Formula & Symmetry & Theory & Energy of formation [eV/atom] \\
\hline
Cu4ZrSnSe6 & Cm & PBEsol & -0.41 \\